Computed values

freestanding (001)-oriented antipolar Pbca ZrO2 thin film with a thickness of 6 cation layers, Miller indices based on a 10.1 × 5.3 × 5.1 Å unit cell, unpassivated, 2 Y_Zr + 1 V_O per 53 Å² cell, Y in the surface cation layer by r2SCAN+rVV10 (remark: not checked against measurements; includes a lasting rearrangement of the host) -> ⟨ECoN⟩ of Y 5.15, average Y bond length 2.245 Å, average Bader charge of Y 2.22 e, shortest Y–Y distance 4.15 Å, minimum distance between Y and the oxygen vacancy 2.42 Å, mean per-bond change in bond vector at large distances from the dopants 0.02 Å
substrate-free Hf0.5Zr0.5O2 film with a thickness of 6 cation layers, cut parallel to the (100) plane of the polar Pca21 crystal, polar axis c, Hf and Zr in alternate planes, 1×2 cell, bare, doped with 1 Y for Hf and 1 interstitial H per 51 Å² cell, dopants in the second cation layer at the face with the lower vacuum level before doping by r2SCAN+rVV10 (remark: not checked against measurements; includes a move of the H to the surface) -> ⟨ECoN⟩ of Y 7.0, average Y bond length 2.274 Å, average Bader charge of Y 2.24 e, shortest yttrium–hydrogen distance 6.17 Å, mean per-bond change in bond vector at large distances from the dopants 0.01 Å